Sc3RbK2Te6 (Cm) by r²SCAN → static dielectric constant 14
AlLa2Ge (C2) by HSE06 → calculated electronic band gap 0.0 eV
ordered In0.2Al0.8As0.6P0.4 (Imm2) by PBEsol → longitudinal acoustic velocity (polycrystalline average) 5.814 km/s, polycrystalline transverse sound velocity 3.214 km/s, θD from elastic constants 375.8 K
calcium silicon nitride (I-42d) by PBEsol → wavenumber of the lowest-lying optical phonon at the Brillouin zone centre (negative if imaginary) 157.4 1/cm, ε∞ (isotropic average) 5.066, zero-frequency electronic refractive index (directional average) 2.251, linear birefringence (e-ray index minus o-ray index) -0.034